First-principles data

* monoclinic HfO2 (P21/c), Te on O's site, in its lowest form at each charge: DD-r²SCAN (remark: not checked against measurements) transition level above valence band (0/-1) 5.92 eV, pressure coefficient of the transition level's height above the valence band (0/-1) 23 meV/GPa, pressure coefficient of the transition level's depth below the conduction band (0/-1) -15 meV/GPa
* h-BN (P63/mmc), As on B's site: r²SCAN+rVV10 with HSE06 band edges (remark: the host's gap may be too narrow) transition level above valence band (+1/0) 0.86 eV, transition level below conduction band (+1/0) 4.65 eV, transition level above valence band (0/-2) 5.12 eV, transition level below conduction band (0/-2) 0.39 eV
* intralayer Fe interstitial in free-standing monolayer 2H-WS2: hybrid DFT (HSE06) (remark: the same atoms are lower as another defect; one charge is never the lowest in HSE06 (negative U); such values missed their lab check) transition level above valence band (+1/0) 1.42 eV, transition level below conduction band (+1/0) 0.95 eV, transition level relative to the vacuum level (+1/0) -4.70 eV, transition level above valence band (0/-1) 1.40 eV, transition level below conduction band (0/-1) 0.96 eV, transition level relative to the vacuum level (0/-1) -4.72 eV
* As2Se3 (C2/m), Na_{As}, 4i Wyckoff site, 3 Se neighbours, mean distance 2.47 Å: r²SCAN+rVV10 with HSE06 band edges (remark: this method missed its lab check) transition level above valence band (0/-2) 0.21 eV, transition level below conduction band (0/-2) 0.85 eV
* Al7BN8 (Cm), Ge_{B}, alloy with an ordered atomic arrangement: DD-RSH-CAM (remark: this method missed its lab check) transition level above valence band (+1/-1) 4.57 eV, transition level below conduction band (+1/-1) 1.34 eV
* wurtzite AlN, Pt_{Al}, lowest-energy structure taken separately for each charge: DD-r²SCAN (remark: not checked against measurements) transition level above valence band (+1/0) 2.00 eV, pressure coefficient of the transition level's height above the valence band (+1/0) 14 meV/GPa, pressure coefficient of the transition level's depth below the conduction band (+1/0) 30 meV/GPa
* diamond cubic Si (Fd-3m), Al on Si's site next to In on Si's site, in its lowest form at each charge: hybrid DFT (HSE06) transition level above valence band (0/-1) 0.64 eV, pressure coefficient of the transition level's height above the valence band (0/-1) -5 meV/GPa, pressure coefficient of the transition level's depth below the conduction band (0/-1) -13 meV/GPa
* an adatom of Ti on free-standing monolayer 1T-ZrSe2: r²SCAN+rVV10 + spin-orbit coupling (remark: such values missed their lab check) transition level above valence band (0/-1) 0.73 eV, transition level below conduction band (0/-1) -0.04 eV, transition level relative to the vacuum level (0/-1) -5.10 eV, transition level above valence band (-1/-2) 1.00 eV, transition level below conduction band (-1/-2) -0.31 eV, transition level relative to the vacuum level (-1/-2) -4.83 eV
* C_S point defect in suspended monolayer 1T-ZrS2: rev-vdW-DF2 (remark: the same atoms are lower as another defect; one charge is never the lowest in HSE06 (negative U); such values missed their lab check) transition level above valence band (+1/0) 0.29 eV, transition level below conduction band (+1/0) 0.84 eV, transition level relative to the vacuum level (+1/0) -6.30 eV, transition level above valence band (0/-1) 0.96 eV, transition level below conduction band (0/-1) 0.17 eV, transition level relative to the vacuum level (0/-1) -5.63 eV
* intralayer Fe interstitial in free-standing monolayer 2H-WSe2: hybrid DFT (HSE06) (remark: the same atoms are lower as another defect; such values missed their lab check) transition level above valence band (0/-1) 1.72 eV, transition level below conduction band (0/-1) 0.36 eV, transition level relative to the vacuum level (0/-1) -3.76 eV
* rutile SnO2, Si_{O}: r²SCAN with HSE06 band edges (remark: an unsure finite-size correction; the host's gap may be too narrow; the carriers probably lie mostly on the host's atoms) transition level above valence band (+6/+4) 1.42 eV, transition level below conduction band (+6/+4) 1.43 eV
* isolated germanium adatom on an unsupported 2H-MoS2 monolayer: hybrid DFT (HSE06) (remark: such values missed their lab check) transition level above valence band (+2/+1) 0.31 eV, transition level below conduction band (+2/+1) 1.91 eV, transition level relative to the vacuum level (+2/+1) -6.06 eV, transition level above valence band (+1/0) 1.20 eV, transition level below conduction band (+1/0) 1.02 eV, transition level relative to the vacuum level (+1/0) -5.17 eV
* interstitial Cu in amorphous Si4O5N2, average of the lowest-energy sites of the cells: DFT (r2SCAN) (remark: not checked against measurements; a learned potential made the glass; inside a band) transition level above valence band (+2/+1) -0.30 eV
* borosilicate glass with four B for every 15 Si, containing one interstitial Ru atom, average of the lowest-energy sites of the cells: PBEsol on r²SCAN geometries (remark: not checked against measurements; the glass is a bond-switching model; this method may prefer other sites; inside a band) transition level above valence band (+3/+2) -0.45 eV
* HfSiO4 (I41/amd), Al on Si's site: r²SCAN with HSE06 band edges + a polaron self-interaction correction (remark: the host's gap may be too narrow; this method missed its lab check) transition level above valence band (0/-1) 1.17 eV, transition level below conduction band (0/-1) 6.08 eV
* tetragonal PbTiO3 (P4mm), Y on Pb's site: DD-RSH-CAM (remark: this method missed its lab check) transition level above valence band (+1/0) 2.88 eV, transition level below conduction band (+1/0) 1.00 eV